{"compound": "Cu", "space_group": "Fm-3m", "system": "Si-P pair (Si on Cu's site and P on Cu's site), 108-site supercell, 4.40 Å apart, on lattice sites 4.37 Å apart, sharing 2 host neighbours", "method": "PBEsol on rescaled r²SCAN geometries", "remark": "the same calculation in r2SCAN missed its lab check on indium's pairs in Cu and Ag", "binding energy (positive for attraction) [eV]": -0.019}
{"compound": "1T-ZrS2 monolayer, free-standing, with one top-side S point vacancy and one Mo atom", "method": "RPBE on r²SCAN+rVV10 geometries", "remark": "the same calculation in r2SCAN+rVV10 missed its lab check", "binding energy at the global-minimum site with respect to the free atom, positive if bound [eV]": 3.66, "energy at the most stable site relative to an adatom on the pristine sheet [eV]": -0.03}